First-principles data

The (100) surface of MgCd4Se5 in I-4 (9.6 Å film) was studied in PET-OMat-S (machine-learned potential), where its γ_surf equals 0.54 J/m².
The (110) surface of Ga4PtY in Cmcm (thickness t = 8.1 Å) was studied in DFT (r2SCAN), where its γ_surf equals 1.23 J/m².
Within DFT (r2SCAN), the (11-20) surface of CoNiRu2 in P-6m2 (thickness t = 7.8 Å) (remark: doubtful: it includes the strain energy of another functional's geometry) is found to have a γ_surf of 2.76 J/m².
The (001) surface of MgHfSb in P4/nmm (7.3 Å film) was studied in PET-MAD-S 1.6 (machine-learned potential), where its γ_surf equals 0.69 J/m².
Within rev-vdW-DF2, the (100) surface of CaAg3In in I4mm (10.3 Å film) (remark: doubtful: it includes the strain energy of another functional's geometry) is found to have a γ_surf of 0.84 J/m².
The (100) surface of YCu4As2 in P42/mnm (11.0 Å film) was studied in SevenNet-0 (machine-learned potential), where its γ_surf equals 0.95 J/m².
Within SevenNet-l3i5 (machine-learned potential), the (11-20) surface of CsS2Tb in R-3m (thickness t = 6.1 Å) is found to have a γ_surf of 0.56 J/m².
The (100) surface of lutetium scandate (LuScO3) in Pnma (thickness t = 11.3 Å) was studied in hybrid DFT (HSE06), where its γ_surf equals 1.39 J/m².
Within PET-MAD-S 1.6 (machine-learned potential), the (100) surface of BaIr2Sn2 in P4/nmm (thickness t = 9.1 Å) is found to have a γ_surf of 0.93 J/m².
The (010) surface of Cd3MgSSe3 in Cm (thickness t = 8.5 Å) was studied in PET-MAD-S 1.6 (machine-learned potential), where its γ_surf equals 0.38 J/m².
The (100) surface of Fe3Ni6Pd in P21/m (thickness t = 12.6 Å) was studied in DFT (r2SCAN), where its γ_surf equals 2.25 J/m².
The (100) surface of Ca2MgSe3 in Immm (thickness t = 6.1 Å) was studied in PBEsol+D3(BJ) (remark: doubtful: it includes the strain energy of another functional's geometry), where its γ_surf equals 1.22 J/m².
The (100) surface of Ag2GeMgSe4 in I-4 (thickness t = 11.9 Å) was studied in hybrid DFT (HSE06) (remark: doubtful: it includes the strain energy of another functional's geometry), where its γ_surf equals 0.49 J/m².
The (110) surface of Al4Ni5Zr in P4/mmm (thickness t = 8.2 Å) was studied in N12 (remark: doubtful: it includes the strain energy of another functional's geometry), where its γ_surf equals 1.91 J/m².
The (010) surface of HgSe3Zn2 in Cc (thickness t = 18.5 Å) was studied in DFT (r2SCAN), where its γ_surf equals 0.31 J/m².
The (110) surface of MoNbV2 in P4/mmm (thickness t = 8.7 Å) was studied in DFT (PBEsol), where its γ_surf equals 2.61 J/m².